Compound, Symmetry, Functional, Result
Mg3Ta2O8, C2/c, r²SCAN, elastic constant (C44) 64.0 GPa; elastic constant (C55) 60.4 GPa; elastic constant (C66) 54.8 GPa; elastic constant (C15) -14.7 GPa; elastic constant (C25) 11.4 GPa; elastic constant (C35) -13.2 GPa
Ge3As2P, C2/m, r2SCAN+rVV10, elastic constant (C11) 44.2 GPa; elastic constant (C12) 31.4 GPa; elastic constant (C13) 15.9 GPa; elastic constant (C22) 144 GPa; elastic constant (C23) 12.0 GPa; elastic constant (C33) 101 GPa
Mn4(PO4)3, Cc, r2SCAN+U, elastic constant (C11) 126 GPa; elastic constant (C12) 71.1 GPa; elastic constant (C13) 63.7 GPa; elastic constant (C22) 186 GPa; elastic constant (C23) 110 GPa; elastic constant (C33) 185 GPa
C5H7O2Tl, Iba2, r2SCAN+rVV10, elastic constant (C44) 0.0 GPa; elastic constant (C55) 19.3 GPa; elastic constant (C66) 8.0 GPa
Mg3Ga4Al, Pmma, r²SCAN, elastic constant (C44) 17.1 GPa; elastic constant (C55) 13.3 GPa; elastic constant (C66) 16.4 GPa
Sr2CoGaN, P4/mmm, r²SCAN, elastic constant (C11) 105 GPa; elastic constant (C12) 19.9 GPa; elastic constant (C13) 24.2 GPa; elastic constant (C33) 215 GPa; elastic constant (C44) 30.6 GPa; elastic constant (C66) 17.1 GPa
KTh2Se6, Immm, r2SCAN+rVV10, elastic constant (C44) 13.0 GPa; elastic constant (C55) 24.7 GPa; elastic constant (C66) 27.5 GPa
Mn6CoNi, P4/mmm, r²SCAN, elastic constant (C11) 246 GPa; elastic constant (C12) 15.8 GPa; elastic constant (C13) 84.4 GPa; elastic constant (C33) 185 GPa; elastic constant (C44) 122 GPa; elastic constant (C66) 46.4 GPa
C2H2N4O3, P21/c, r2SCAN+rVV10, elastic constant (C46) -5.7 GPa
Ti6IrBi2, P-62m, r²SCAN, elastic constant (C11) 172 GPa; elastic constant (C12) 106 GPa; elastic constant (C13) 69.8 GPa; elastic constant (C33) 150 GPa; elastic constant (C44) 64.4 GPa
BaFe2Nb4O14, P-1, r2SCAN+U, elastic constant (C45) -0.1 GPa; elastic constant (C46) -1.1 GPa; elastic constant (C56) 6.5 GPa
WCrSi4, C2/m, r²SCAN, elastic constant (C44) 207 GPa; elastic constant (C55) 203 GPa; elastic constant (C66) 219 GPa; elastic constant (C15) 2.8 GPa; elastic constant (C25) -8.6 GPa; elastic constant (C35) 43.8 GPa